{"formula": "GaN(0001) with a 3:4 ratio of adsorbed Cl to top-layer Ga", "case": "surface Ga atom (bonded to 3 N and Cl; 2.1 Å below the surface's top heavy atom; one of 12 alike)", "xc": "r2SCAN ΔSCF on r2SCAN+rVV10 geometries", "remark": "its lab check passed, but had no case like this; the slab has an unscreened polarization field; its calibration, in a metal, may not carry over", "E_B(Ga 2p3/2) (E_vac = 0, calibrated to one experimental line) [eV]": 1123.91}
{"formula": "a-InZnO (In:Zn = 1:2)", "case": "O atom (neighbours Zn at 2.00 Å (which has 4 O), Zn at 2.04 Å (5 O), In at 2.10 Å (4 O), In at 2.24 Å (6 O); H at 2.29 Å; 2.29 Å from the defect) at an O vacancy holding two H (charge +1; as two H on metals; the missing O was bonded to 2 In and 2 Zn; nearest metals Zn at 1.9 Å, In at 2.1 Å, In at 2.3 Å, Zn at 3.0 Å and Zn at 3.4 Å)", "xc": "LAK on r2SCAN geometries", "remark": "a learned potential made the glass; this form is never the stable one in HSE06", "spin-up minus spin-down s-electron count in the atomic PAW sphere [electrons]": 0.005, "p-orbital spin population in the atom's PAW sphere [electrons]": 0.106}
{"formula": "[Sc(C4H4O6)(H2O)4]+ in aqueous media", "case": "pentagonal bipyramidal, singlet, ligand bound by 1 alcohol OH and 2 carboxyl O, protonated at alcohol O and coordinated alcohol O; ligand, in any protonation state: L-tartrate", "xc": "B3LYP-D4/C-PCM with 12 explicit outer waters", "average Sc–O bond distance for coordinated carboxy groups [angstrom]": 2.131, "mean bond length from Sc to the ligand's alcohol OH [Å]": 2.278, "average Sc–OH₂ bond length [angstrom]": 2.195, "H-bond count with outer waters (solute as donor)": 7, "hydrogen-bond number N_HB (donor: outer waters, acceptor: solute)": 4}
{"formula": "clean Cu(111)", "case": "trichloro(cyclopentadienyl)hafnium adsorbed on a full inhibitor layer of acetylacetone (enol) (bound by Hacac → C5H7O2* + ½ H2; 2.7 per nm²), 1.48 nm² cell", "xc": "r2SCAN+rVV10", "remark": "it binds more strongly between the inhibitors; the inhibitors move aside, over an unknown barrier", "d(Cl_ads–Cu_surf), shortest [angstrom]": 2.36, "smallest separation between an Hf atom of the molecule and an O atom of an inhibitor [angstrom]": 2.04, "vertical position of the precursor's Hf atom relative to the topmost non-hydrogen atom of the unperturbed layer, positive above [angstrom]": -0.3, "net Bader charge of the adsorbed molecule [e]": -0.12}
{"formula": "the aqueous equilibrium [In(H2O)6]³⁺ + C3H3NS ⇌ [In(C3H3NS)(H2O)5]³⁺ + H2O", "case": "ligand, in any protonation state: thiazole", "xc": "PBE0-D3(BJ)/SMD//B3LYP-D4 with 12 explicit outer waters", "remark": "the same calculation in ωB97M-V/SMD missed its lab check; the method's mean absolute error on like measurements is 2.2 log units", "log10 of the complex formation constant at 25 °C": 2.4}
{"formula": "*CH3O → *CH3 + *O on Mo3Si(110) (Si-terminated)", "xc": "rev-vdW-DF2", "remark": "this method missed its lab check", "activation energy (E_a) relative to the adsorbed reactant state [eV]": 1.60}
{"formula": "oxygen vacancy (V_O) in the vicinity of the Al2O3/Si(001) interface", "case": "4.3 Å into the amorphous Al2O3 from interface 1, the upper (001) face of Si against Al2O3, at a site bonded to 3 Al", "xc": "TASK", "remark": "one site in one model; a metastable level in HSE06; includes a wider rearrangement of the stack; an unsure charge correction; the same calculation in HSE06 missed its lab check", "ε(+1/0) − E_VBM, Si [eV]": 0.81}
{"formula": "OH-terminated amorphous HfO2 (6.7 OH nm⁻²)", "case": "reaction HfCl4 → HfCl3* + Cl* at a full inhibitor layer of (dimethylamino)trimethylsilane (bound by SiMe3(NMe2) + H* → SiC3H9* + C2H7N; 2.5 per nm²), 1.19 nm² cell, gas at 10 Pa", "xc": "transition-state theory on optB88-vdW//r2SCAN+rVV10", "remark": "not checked against measurements; a higher saddle may lie on the way; from a constrained structure, not a true saddle; one patch of a glass that a learned potential made; the product can fall back, so it assumes a further step that takes 1 s; with estimated vibrations", "log10 of the net rate per site in s⁻¹ at 150 °C, for this reaction in the absence of competing ones": -1.1, "log10 of the net rate per site in s⁻¹ at 250 °C, for this reaction in the absence of competing ones": -3.5, "log10 of the net rate per site in s⁻¹ at 350 °C, for this reaction in the absence of competing ones": -5.1}
{"formula": "defect of charge +2 consisting of holes self-trapped as a peroxide in an amorphous oxide of indium, gallium and zinc in the atomic ratio 4:1:1", "case": "on atoms within a few Å of an O site at the top of the valence band, originally bonded to Zn at 2.01 Å, Zn at 2.02 Å, In at 2.13 Å, In at 2.27 Å", "xc": "HSE", "remark": "a learned potential made the glass; not checked against measurements, and a related check on crystals missed; a single hole may be bound too weakly; one site in one model", "effective Hubbard correlation energy U of the defect [eV]": -1.03}
{"formula": "gas-phase ion-pair formation e⁻ + borazine → H5B3N3⁺ (SMILES [B]1NBNBN1) + H⁻ + e⁻", "xc": "r2SCAN-D4//ωB97X-D3(BJ)", "remark": "not checked against measurements", "thermodynamic threshold energy at 0 K [eV]": 10.52}
{"formula": "CO on Al/Rh-terminated RhAl(110)", "xc": "RPBE//rev-vdW-DF2", "remark": "the same calculation in rev-vdW-DF2 missed its lab check", "adsorption energy (negative values indicate binding) [eV]": -1.52, "E_f [CH4(g)/H2O(g)/H2(g) reference] [eV]": 1.20}
{"formula": "gas-phase dissociative ionization e⁻ + ZrF(NMe2) → ZrF⁺ + NMe2 + 2 e⁻", "xc": "B2GP-PLYP-D3(BJ)//ωB97X-D3(BJ)", "remark": "not checked against measurements; a ground state's spin is unsure", "thermodynamic threshold energy at 0 K [eV]": 10.61}
{"formula": "bare Ru(0001)", "case": "TaCl5 adsorbed on a full inhibitor layer of aniline (bound by aniline → C6H6N* + ½ H2; 1.9 per nm²), 1.57 nm² cell", "xc": "transition-state theory on r2SCAN+rVV10", "remark": "not checked against measurements; the inhibitors move aside, over an unknown barrier; with estimated vibrations", "molecular desorption activation energy from the local Arrhenius slope at 400 °C [eV]": 2.60, "lg(A/s⁻¹) for desorption of the undissociated molecule, T = 400 °C": 18.0, "log10 of the rate coefficient for molecular desorption in s⁻¹ at 250 °C": -7.1, "log10 of the rate coefficient for molecular desorption in s⁻¹ at 400 °C": -1.5, "log10 of the rate coefficient for molecular desorption in s⁻¹ at 550 °C": 2.1}
{"formula": "pristine α-Al2O3(0001)", "case": "C atom (bonded to 3 H and C; C-C 1.48 Å) of intact adsorbed acetylacetone (enol), coverage 0.73 per nm²", "xc": "HSE06 ΔSCF on r2SCAN+rVV10 geometries", "remark": "not checked against measurements; at best metastable, as a reacted form is lower", "carbon 1s core-electron binding energy shift (ΔCEBE) relative to the C site bonded to 3 H and one C in gaseous H(acac), 1.50 Å from its non-hydrogen neighbor [eV]": -0.20}
{"formula": "t-Hf0.5Zr0.5O2:In (P42/nmc) with 18.8% In on the cation sublattice and 4.69% charge-compensating V_O on the O sublattice", "case": "stress-free, one quasi-random Hf13Zr13In6O61 cell", "xc": "r2SCAN+rVV10", "remark": "the tetragonal cell is distorted, and is tetragonal only on average; nearer to cubic than to tetragonal", "In effective coordination number": 6.2, "mean bond length around In [angstrom]": 2.198, "Hf effective coordination number": 6.7, "mean bond length around Hf [angstrom]": 2.134, "Zr effective coordination number": 6.9, "mean bond length around Zr [angstrom]": 2.156}
{"formula": "gaseous RuOCl2", "case": "name: dichlorooxoruthenium", "xc": "ωB97X-D3(BJ)", "remark": "a ground state's spin is unsure", "Ru-O internuclear distance [angstrom]": 1.588, "Ru–Cl interatomic distance (central atom to ligand) [angstrom]": 2.194, "angle Cl-Ru-Cl [°]": 110, "chlorine–ruthenium–oxygen angle [°]": 125}
{"formula": "gas-phase dissociation ZrCl3(dmp)⁺ → ZrCl3⁺ + dmp", "case": "dmp: 3-dimethylaminopropyl", "xc": "ωB97M-V//ωB97X-D3(BJ)", "remark": "not checked against measurements", "energy of dissociation at 0 K [eV]": 3.68}
{"formula": "W(110) + 3.5 Br nm⁻² (terrace)", "case": "etch step *WBr2 + *Br → WBr3(g) (the W is an adatom, and takes Br from the terrace), 1.13 nm² cell", "xc": "rev-vdW-DF2//r2SCAN+rVV10", "remark": "not checked against measurements", "forward activation energy [eV]": 1.08, "E_TS − E_products(ads) [eV]": 0.24}
{"formula": "gas-phase ion-pair dissociation e⁻ + SeH(NCO) → Se(NCO)⁺ + H⁻ + e⁻", "xc": "B2GP-PLYP-D3(BJ)//ωB97X-D3(BJ)", "remark": "not checked against measurements", "thermodynamic threshold energy at 0 K [eV]": 11.39}
{"formula": "H2O2* dissociation to OOH* + H* at the (111) surface of rhodium", "xc": "harmonic transition-state theory on optB88-vdW//rev-vdW-DF2", "remark": "the same calculation in rev-vdW-DF2 missed its lab check on barriers; only an estimate, as no saddle converged; further bonds break past the saddle", "log10(k_1/s⁻¹), forward step, T = 200 °C": 8.6, "log10(k_1/s⁻¹), forward step, T = 300 °C": 9.2, "log10(k_1/s⁻¹), forward step, T = 400 °C": 9.6, "log10 γ at 300 °C, γ = reaction probability per gas-surface collision": -0.8}
{"formula": "Cl on O's site in amorphous In-Zn oxide (In:Zn = 1:1)", "case": "at an O site originally bonded to Zn at 1.93 Å, In at 2.11 Å, In at 2.13 Å, In at 2.62 Å", "xc": "HISS", "remark": "a learned potential made the glass; not checked against measurements; one site in one model; includes a lasting rearrangement of the glass; in a larger cell the conduction band may take its electrons", "(-/+) thermodynamic transition level below the conduction band edge [eV]": -0.99}
{"formula": "H-doped In2O3 (Ia-3, 9.5×10²⁰ cm⁻³, 2.08% of O sites substituted)", "case": "periodic array of neutral dopants, at the undoped r2SCAN lattice", "xc": "r²SCAN", "remark": "not checked against measurements", "mean stress-free linear lattice strain [%]": 0.172, "dopant lattice expansion coefficient β = (Δa/a)/N [Å³]": 1.80, "calculated bandgap variation arising from impurity-induced lattice strain alone [eV]": -0.029}
{"formula": "m-ZrO2 (100) slab in vacuum (P21/c, 5 cation layers)", "case": "bare", "xc": "r2SCAN+rVV10", "remark": "not checked against measurements", "interlayer spacing between cation layers 1 and 2 (numbered from the surface with the higher vacuum level) [angstrom]": 2.212, "interlayer spacing between cation layers 2 and 3 (numbered from the surface with the higher vacuum level) [angstrom]": 2.808, "interlayer spacing between cation layers 3 and 4 (numbered from the surface with the higher vacuum level) [angstrom]": 2.225, "interlayer spacing between cation layers 4 and 5 (numbered from the surface with the higher vacuum level) [angstrom]": 2.754}
{"formula": "gaseous SbCl2I", "case": "name: dichloroiodoantimony", "xc": "ωB97X-D3(BJ)", "E_ZPE [eV]": 0.083}